Simulation summary

crystal  space group  system  functional  E_strain [meV atom⁻¹]  σ_uniaxial (tensile > 0) [GPa]
3R-MoSe2  R3m  -0.75% uniaxial strain parallel to [11-20]  r²SCAN+D3(BJ)  0.686  -1.337